DFT results

| crystal | symmetry | system | method | lowest zone-center optical phonon frequency (negative if imaginary) [cm^-1] |
|---|---|---|---|---|
| Al8P7As | R3, No. 146 | - | MACE-MPA-0 (machine-learned potential) | 106.6 |
| orthorhombic PtSi | Pnma | +2% biaxial strain in the (001) plane, other dimensions held | PET-OMAD-S (machine-learned potential) | -34.22 |
| AlGa3As4 | P-4m2, No. 115 | biaxially strained by +1% in the (001) plane | DFT-PBEsol | 65.43 |
| dhcp Pd | P63/mmc | +3% biaxial strain in the (0001) plane, other dimensions held | GFN1-xTB (tight binding) | 30.27 |